orthorhombic ZnNiCoY2LaSi5S [Pmmn, No. 59]
functional: r2SCAN
calculated density: 5.35 g/cc
energy relative to competing phases: 56 meV/atom
atomisation energy per atom: 5.04 eV/atom
electronic DOS g(E_F): 0.25 per eV per atom

rhombohedral Zn2TiO4 (zinc orthotitanate) [R-3, No. 148]
functional: r2SCAN+rVV10
calculated density: 4.21 g/cc
energy relative to competing phases: 64 meV/atom
atomisation energy per atom: 5.14 eV/atom
experimental value: Zn2TiO4 (spinel, Fd-3m): density = 5.12 g/cm³